non-crystalline In2O3, O atom (bonded to 4 In; 3.90 Å from the defect) at an O vacancy with one H 3.3 Å away (charge -1; as H on metal; the missing O was bonded to 3 In; the metals nearest to the vacant site are In at 1.4 Å, In at 1.9 Å, In at 2.3 Å, In at 3.1 Å and In at 3.8 Å) / r²SCAN (remark: such values missed their lab check; a learned potential made the glass; metals trap two of the electrons, and in HSE06 such forms are almost never as stable as charge +1) / C_Q(¹⁷O) 2.66 MHz / ηQ 0.29
In-Ga-O in the amorphous phase (In:Ga at. ratio 1:2), O atom (bonded to 2 Ga at 1.79 to 1.80 Å), pristine, quenched model 8 / r²SCAN (remark: such values missed their lab check; a learned potential made the glass; the sign means little, as η is near 1) / C_Q(¹⁷O) 4.67 MHz / ηQ 0.93
amorphous In-Ga-Zn-O (In:Ga:Zn = 2:1:2), O atom (bonded to 1 In, 1 Ga and 1 Zn; 3.55 Å from the defect) at an O vacancy (charge +2; the missing O was bonded to 3 In and 1 Zn; nearest metals Zn at 2.0 Å, In at 2.2 Å, In at 2.6 Å, Zn at 2.8 Å and In at 3.2 Å) / HSE06 on r2SCAN geometries (remark: such values missed their lab check; a learned potential made the glass) / C_Q(¹⁷O) 4.44 MHz
Ga-Zn-O in the amorphous phase (Ga:Zn at. ratio 5:1), O atom (bonded to 2 Ga and 1 Zn; 3.23 Å from the defect) at interstitial H (charge -1; as H on metal; nearest metals Ga at 1.5 Å, Ga at 2.7 Å, Ga at 2.8 Å, Ga at 3.2 Å and Zn at 3.4 Å) / HSE06 on r2SCAN geometries (remark: such values missed their lab check; a learned potential made the glass; usually not the lowest form at this charge) / C_Q(¹⁷O) 6.02 MHz
amorphous In-Ga-Zn-O (In:Ga:Zn = 1:3:2), O atom (bonded to 2 Ga and 1 Zn; 3.62 Å from the defect) at interstitial H (charge -1; as H on metal; nearest metals Ga at 1.8 Å, Zn at 1.8 Å, Zn at 2.8 Å, In at 2.9 Å and Ga at 3.1 Å) / HSE06 on r2SCAN geometries (remark: such values missed their lab check; a learned potential made the glass; usually not the lowest form at this charge) / C_Q(¹⁷O) 4.31 MHz
In-Zn-O in the amorphous phase (In:Zn at. ratio 1:2), O atom (bonded to 1 In and 3 Zn; 3.51 Å from the defect) at interstitial H (charge -1; as a hydroxyl; nearest metals Zn at 2.2 Å, Zn at 2.5 Å, Zn at 2.6 Å, In at 2.8 Å and In at 2.9 Å) / HSE06 on r2SCAN geometries (remark: such values missed their lab check; a learned potential made the glass; it may ionize in a larger cell; metals trap two of the electrons, and in HSE06 such forms are almost never as stable as charge +1) / C_Q(¹⁷O) -2.01 MHz
In-Ga-O in the amorphous phase (In:Ga at. ratio 1:5), O atom (bonded to 1 In and 2 Ga at 1.81 to 2.20 Å), pristine, quenched model 6 / HSE06 on r2SCAN geometries (remark: such values missed their lab check; a learned potential made the glass) / C_Q(¹⁷O) 5.60 MHz
In-Zn-O in the amorphous phase (In:Zn at. ratio 1:3), O atom (bonded to 4 Zn; 2.41 Å from the defect) at interstitial H (charge -1; as a hydroxyl; nearest metals Zn at 2.4 Å, Zn at 2.4 Å, Zn at 2.7 Å, Zn at 2.8 Å and Zn at 2.9 Å) / r²SCAN (remark: such values missed their lab check; a learned potential made the glass; it may ionize in a larger cell; metals trap two of the electrons, and in HSE06 such forms are almost never as stable as charge +1; includes a lasting rearrangement of the glass) / C_Q(¹⁷O) -1.64 MHz / ηQ 0.47
amorphous In-Ga-Zn-O (In:Ga:Zn = 3:1:1), O atom (bonded to 1 In, 2 Ga and 1 Zn; to 1 In and 2 Ga without the defect; 2.42 Å from the defect) at an O vacancy holding two H (charge 0; as two H on metals; the missing O was bonded to 2 In and 1 Ga; nearest metals In at 1.8 Å, Ga at 2.0 Å, In at 2.9 Å, Zn at 3.1 Å and In at 3.3 Å) / LAK on r2SCAN geometries (remark: such values missed their lab check; a learned potential made the glass; includes a lasting rearrangement of the glass) / C_Q(¹⁷O) 3.82 MHz
Ga-Zn-O in the amorphous phase (Ga:Zn at. ratio 1:5), O atom (bonded to 1 Ga and 2 Zn; 3.14 Å from the defect) at an O vacancy holding one H (charge -1; as H on metal; the missing O was bonded to 4 Zn; nearest metals Zn at 1.9 Å, Zn at 2.0 Å, Zn at 2.1 Å, Zn at 2.2 Å and Zn at 3.4 Å) / HSE06 on r2SCAN geometries (remark: such values missed their lab check; a learned potential made the glass; it may ionize in a larger cell; metals trap two of the electrons, and in HSE06 such forms are almost never as stable as charge +1) / C_Q(¹⁷O) 3.64 MHz
In-Zn-O in the amorphous phase (In:Zn at. ratio 5:1), O atom (bonded to 2 In and 1 Zn at 1.96 to 2.16 Å), pristine, quenched model 4 / r²SCAN (remark: such values missed their lab check; a learned potential made the glass) / C_Q(¹⁷O) -3.96 MHz / ηQ 0.78
amorphous In-Ga-Zn-O (In:Ga:Zn = 10:1:1), O atom (neighbours In at 2.08 Å (which has 3 O), In at 2.12 Å (5 O), In at 2.26 Å (5 O), In at 2.52 Å (6 O); 2.87 Å from the defect) at an O vacancy (charge 0; the missing O was bonded to 4 In; nearest metals In at 1.4 Å, In at 2.1 Å, In at 2.2 Å, In at 2.5 Å and In at 3.8 Å) / HSE06 on r2SCAN geometries (remark: such values missed their lab check; a learned potential made the glass; it may ionize in a larger cell; the sign means little, as η is near 1) / C_Q(¹⁷O) 2.95 MHz / ηQ 0.89
amorphous In-Zn oxide (In:Zn = 1:5), O atom (bonded to 2 In and 2 Zn; 3.68 Å from the defect) at an O vacancy holding one H (charge -1; as H on metal; the missing O was bonded to 1 In and 3 Zn; nearest metals Zn at 1.9 Å, Zn at 2.0 Å, Zn at 2.1 Å, In at 2.6 Å and Zn at 3.1 Å) / HSE06 on r2SCAN geometries (remark: such values missed their lab check; a learned potential made the glass; metals trap two of the electrons, and in HSE06 such forms are almost never as stable as charge +1) / C_Q(¹⁷O) -1.99 MHz
amorphous In-Ga-Zn-O (In:Ga:Zn = 2:1:3), O atom (bonded to 1 In and 3 Zn; 2.61 Å from the defect) at an O vacancy holding one H (charge -1; as H on metal; the missing O was bonded to 1 In and 2 Zn; nearest metals Zn at 1.2 Å, In at 1.8 Å, Zn at 2.0 Å, Zn at 3.2 Å and Zn at 3.3 Å) / HSE06 on r2SCAN geometries (remark: such values missed their lab check; a learned potential made the glass; it may ionize in a larger cell; metals trap two of the electrons, and in HSE06 such forms are almost never as stable as charge +1) / C_Q(¹⁷O) -2.87 MHz
Ga-Zn-O in the amorphous phase (Ga:Zn at. ratio 2:1), O atom (bonded to 2 Ga and 1 Zn; 3.02 Å from the defect) at interstitial H (charge +1; as a hydroxyl; nearest metals Ga at 2.4 Å, Ga at 2.5 Å, Zn at 2.5 Å, Ga at 2.6 Å and Ga at 3.4 Å) / LAK on r2SCAN geometries (remark: such values missed their lab check; a learned potential made the glass; includes a lasting rearrangement of the glass) / C_Q(¹⁷O) 4.18 MHz
low-density a-InGaZnO4 (ρ = 5.24 g/cm³), O atom (bonded to 1 In and 2 Ga; 2.51 Å from the defect) at an O vacancy holding one H (charge -1; as H on metal; the missing O was bonded to 1 In, 1 Ga and 1 Zn; nearest metals Ga at 1.5 Å, Zn at 1.7 Å, In at 2.3 Å, Zn at 3.0 Å and Zn at 3.3 Å) / HSE06 on r2SCAN geometries (remark: such values missed their lab check; a learned potential made the glass; it may ionize in a larger cell; metals trap two of the electrons, and in HSE06 such forms are almost never as stable as charge +1) / C_Q(¹⁷O) 6.30 MHz
amorphous In-Ga-Zn oxide (In:Ga:Zn = 1:4:1), O atom (bonded to 2 In and 2 Ga at 1.89 to 2.47 Å), defect-free, quenched sample 8 / r²SCAN (remark: such values missed their lab check; a learned potential made the glass) / C_Q(¹⁷O) 3.81 MHz / ηQ 0.30
amorphous In-Ga-Zn oxide (In:Ga:Zn = 4:1:1), O atom (bonded to 3 In at 2.08 to 2.33 Å), defect-free, quenched sample 7 / r²SCAN (remark: such values missed their lab check; a learned potential made the glass) / C_Q(¹⁷O) -2.46 MHz / ηQ 0.58
amorphous In-Ga-Zn-O (In:Ga:Zn = 3:2:1), O atom (bonded to 2 In and 2 Ga at 1.89 to 2.21 Å), pristine, quenched model 6 / r²SCAN (remark: such values missed their lab check; a learned potential made the glass) / C_Q(¹⁷O) 2.12 MHz / ηQ 0.19
amorphous In-Ga-Zn oxide (In:Ga:Zn = 1:3:6), O atom (bonded to 1 In, 1 Ga and 2 Zn; 3.72 Å from the defect) at interstitial H (charge -1; as a hydroxyl; nearest metals Zn at 2.3 Å, Zn at 2.5 Å, Ga at 2.6 Å, Ga at 2.6 Å and Zn at 2.7 Å) / HSE06 on r2SCAN geometries (remark: such values missed their lab check; a learned potential made the glass; it may ionize in a larger cell; metals trap two of the electrons, and in HSE06 such forms are almost never as stable as charge +1) / C_Q(¹⁷O) 2.38 MHz
amorphous In-Ga-Zn-O (In:Ga:Zn = 2:3:1), O atom (bonded to 2 In and 1 Zn; 2.57 Å from the defect) at interstitial H (charge -1; as H on metal; nearest metals Ga at 1.7 Å, Zn at 1.8 Å, Ga at 2.7 Å, Ga at 3.1 Å and In at 3.2 Å) / HSE06 on r2SCAN geometries (remark: such values missed their lab check; a learned potential made the glass; usually not the lowest form at this charge; the sign means little, as η is near 1) / C_Q(¹⁷O) 2.89 MHz
In-Ga-O in the amorphous phase (In:Ga at. ratio 1:1), O atom (bonded to 2 In and 1 Ga; 2.53 Å from the defect) at interstitial H (charge -1; as H on metal; nearest metals In at 1.7 Å, Ga at 2.7 Å, In at 2.8 Å, Ga at 2.8 Å and Ga at 3.4 Å) / LAK on r2SCAN geometries (remark: such values missed their lab check; a learned potential made the glass; usually not the lowest form at this charge) / C_Q(¹⁷O) 4.93 MHz
amorphous In-Ga-Zn-O (In:Ga:Zn = 1:2:1), O atom (bonded to 2 Ga and 1 Zn; 3.04 Å from the defect) at interstitial H (charge -1; as H on metal; nearest metals Ga at 1.6 Å, In at 2.1 Å, Zn at 2.9 Å, Zn at 3.4 Å and Zn at 3.4 Å) / HSE06 on r2SCAN geometries (remark: such values missed their lab check; a learned potential made the glass; usually not the lowest form at this charge; includes a lasting rearrangement of the glass) / C_Q(¹⁷O) 5.96 MHz
amorphous In-Ga-Zn-O (In:Ga:Zn = 5:1:3), O atom (bonded to 3 In; 3.82 Å from the defect) at interstitial H (charge -1; as a hydroxyl; nearest metals Zn at 2.3 Å, In at 2.6 Å, Ga at 2.8 Å, In at 2.9 Å and Zn at 3.0 Å) / HSE06 on r2SCAN geometries (remark: such values missed their lab check; a learned potential made the glass; it may ionize in a larger cell; metals trap two of the electrons, and in HSE06 such forms are almost never as stable as charge +1) / C_Q(¹⁷O) 6.14 MHz